Sc3MgNi4 (R-3m) | r2SCAN meta-GGA | Mg-site Vzz 0.09 ×10²¹ V/m² | Mg quadrupolar asymmetry parameter ηQ 0.00 | magnitude of CQ(Mg) 0.424 MHz | highest pure quadrupole resonance frequency of magnesium 0.127 MHz
C10H22O4 (P21/c, no. 14) | r2SCAN+rVV10 | rigidity modulus 8.4 GPa | elastic modulus (E) 21.6 GPa | ν 0.29 | mass density 1.29 g/cc | hydrostatic bulk modulus 16.1 GPa | AU 2.1
GeO4SbTl (P21/m, no. 11) | HSE06 hybrid DFT | computed band gap 3.77 eV
Ca2Ni6BP (R-3m) | r2SCAN meta-GGA | interband ε2 averaged over 800–2500 nm 43
Zr4RhAl (I422) | r2SCAN meta-GGA | imaginary dielectric function ε2 (interband only) at 0.5 eV 118 | imaginary dielectric function ε2 (interband only) at 0.75 eV 87 | imaginary dielectric function ε2 (interband only) at 1 eV 54 | imaginary dielectric function ε2 (interband only) at 1.25 eV 41 | imaginary dielectric function ε2 (interband only) at 1.5 eV 27 | imaginary dielectric function ε2 (interband only) at 2 eV 17
Ba2F6OSn (Cc, no. 9) | r2SCAN meta-GGA | Ba 5p electron count per atom (filled states) 5.9 | occupied Ba 5p band center relative to the valence band maximum -9.18 eV | Sn 5s electron count per atom (filled states) 0.6 | occupied Sn 5s band center relative to the valence band maximum -6.31 eV | Sn 5p electron count per atom (filled states) 0.8 | occupied Sn 5p band center relative to the valence band maximum -3.76 eV
InO9W3 (P6mm, no. 183) | r2SCAN+U | average Bader volume of In 29.4 Å³ | average Bader volume of W 8.8 Å³ | average Bader volume of O 13.9 Å³
FeNa4O3 (Cc, no. 9) | r2SCAN+U | rigidity modulus 23.1 GPa | elastic modulus (E) 60.3 GPa | ν 0.30 | mass density 2.76 g/cc | hydrostatic bulk modulus 50.4 GPa | AU 0.36 [experiment: density 2.75 g/cm³ (single crystal)]
Ti3CuO (Cmcm) | r2SCAN meta-GGA | imaginary dielectric function ε2 (interband only) at 3 eV 13 | imaginary dielectric function ε2 (interband only) at 5 eV 6.4
thiophosphoryl fluoride (PSF3) (P21/c, no. 14) | r2SCAN+rVV10 | minimum P–F interatomic distance 1.54 Å | minimum P–S interatomic distance 1.87 Å
CsRbS3Si (C2/m, no. 12) | r2SCAN+SOC | r²SCAN bandgap including SOC 3.34 eV
CoMgPd6 (P4/mmm, no. 123) | r2SCAN meta-GGA | lightness in the CIE L*a*b* color space 83 | CIE 1976 a* coordinate 2 | colour coordinate b* 1 | colour coordinate C* (CIELAB) 2
Ir3Ni (R-3m, no. 166), Mössbauer hyperfine parameters of 193Ir | r2SCAN meta-GGA | average isomer shift relative to Ir metal 0.28 mm/s
AuPbPr (P63/mmc, no. 194) | r2SCAN meta-GGA | spectral extent of optical hyperbolicity 0.00 eV | interband ε2 averaged over 800–2500 nm 41
BaBr4Pu (C2/c, no. 15) | r2SCAN+rVV10 | average electron effective mass 2.40 m_e
FePtCu (P21/m) | r2SCAN meta-GGA | ρλ along the worst axis 12.7 ×10⁻¹⁶ Ω m² | degree of transport spin polarisation 68 %
BiSbSr2Zn (Cmc21, no. 36) | r2SCAN+rVV10 | bulk elastic modulus 37 GPa
In3Pt2Sc3 (P-62m, no. 189) | r2SCAN meta-GGA | In 5p electron count per atom (filled states) 2.4 | occupied In 5p band centre relative to EF -2.85 eV
CuMg2O6W (P21/c, no. 14) | r2SCAN+U | magnitude of CQ(Mg) 6.63 MHz | highest pure quadrupole resonance frequency of magnesium 1.83 MHz | W-site Vzz 26.4 ×10²¹ V/m² | W quadrupolar asymmetry parameter ηQ 0.70
C22H16F6N4O8S2U (P-1) | r2SCAN+rVV10 | average net Bader charge per F atom -0.67 e
MgRu2Y2 (Immm, no. 71) | r2SCAN meta-GGA | N_4d(EF) of Y in states/(eV·Y atom) 0.53 | N_4d(EF) of Ru in states/(eV·Ru atom) 0.86
CaNi2Fe(PO4)3 (Imma) | r2SCAN+U | Ni 3d electron count per atom (filled states) 8.2 | occupied Ni 3d band center relative to the valence band maximum -2.42 eV | Fe 3d electron count per atom (filled states) 5.6 | occupied Fe 3d band center relative to the valence band maximum -6.01 eV | P 3p electron count per atom (filled states) 1.0 | occupied P 3p band center relative to the valence band maximum -5.55 eV
InMg3Sc2 (Fmmm, no. 69) | r2SCAN meta-GGA | plasma energy ħω_p 3.73 eV | root mean square (RMS) electron velocity on the Fermi surface 4.24 ×10⁵ m/s | product of resistivity and mean free path 16.2 ×10⁻¹⁶ Ω m² | smallest intraband plasma frequency 2.82 eV | maximum plasma energy ħω_p 4.90 eV | product of resistivity and electron mean free path along the most favourable axis 10.4 ×10⁻¹⁶ Ω m²
C2Ga2TaTi3 (P3m1, no. 156) | r2SCAN meta-GGA | interband ε2 averaged over 800–2500 nm 28